Calculated properties

r²SCAN predicts that Ru on Mg's site in MgAl2O4 spinel [Fd-3m] has a distance from the Ru atom to its nearest neighbour, O (charge +3) of 1.84 Å, a displacement of the Ru atom from the lattice site (charge +3) of 0.01 Å, a distance from the Ru atom to its nearest neighbour, O (charge +1) of 2.01 Å, a displacement of the Ru atom from the lattice site (charge +1) of 0.00 Å, a distance from the Ru atom to its nearest neighbour, O (charge 0) of 2.08 Å and a displacement of the Ru atom from the lattice site (charge 0) of 0.00 Å.